Calculated properties

H-terminated Ge(111) (one H per surface Ge atom), etch step (*Ge)SiH2F → *GeF + SiH2(g) (SiH2 leaving), supercell cross-section 1.25 nm² by HSE06-D3(BJ)//r2SCAN+rVV10 (remark: its k-points omit Γ, so the gap may be too wide; other bonds change too; the saddle covers only part of the step) → calculated band gap of the thin slab at the transition state, including surface states 1.64 eV
(0001) surface of β-Si3N4 covered with NH2 (6.0 nm⁻²) and NH (6.0 nm⁻²), reaction N-H* + Ti(C5Me5)(OMe)3 → N-Ti(C5Me5)(OMe)2* + MeOH (first ligand exchange), slab area 1.50 nm² per cell by HSE06-D3(BJ)//r2SCAN+rVV10 → calculated energy gap of the unreacted thin slab including surface states 4.14 eV, E_HOMO − E_vac of the slab before the reaction step -4.86 eV, vacuum-aligned lowest empty level of the slab before the surface reaction -0.73 eV, calculated thin-slab band gap including surface states at the transition state 3.19 eV, calculated thin-slab band gap with surface states for the product surface after any gaseous product has desorbed 3.61 eV, highest occupied orbital energy E_HOMO of the reacted slab (vacuum level at zero, any gaseous product desorbed) -4.58 eV
OH-terminated α-cristobalite SiO2(101) with 4.9 OH nm⁻² as single silanols, reaction O-H* + Si(OMe)4 + H2O → O-Si(OMe)3* + MeOH + H2O (first ligand exchange), slab area 1.63 nm² per cell by r2SCAN+rVV10 → calculated energy gap of the unreacted thin slab including surface states 6.71 eV, calculated thin-slab band gap with surface states for the product surface after any gaseous product has desorbed 6.35 eV
Si(100)-(2×1), with one I on each dimer atom, etch step (*Si)2(*SiI)SiI + H(g) → Si-H-Si, with the radical bridging the two atoms whose bond has parted (H• breaking the Si-Si back bond), 1.18 nm² cell by HSE06-D3(BJ)//r2SCAN+rVV10 (remark: includes the strain of a crowded layer; its k-points omit Γ, so the gap may be too wide) → calculated E_gap (thin slab, incl. surface states, before reaction) 1.85 eV, E_HOMO − E_vac of the slab before reaction -5.84 eV, LUMO level of the slab before the etch step (E_vac = 0) -3.99 eV, calculated E_LUMO − E_HOMO of the reacted thin slab (surface states counted, any gas product removed) 0.66 eV, top of the slab's occupied states relative to vacuum at the end of the step, with any evolved gas removed -4.75 eV, lowest unoccupied eigenvalue of the reacted slab, referenced to the vacuum level, with no gas-phase products present -4.09 eV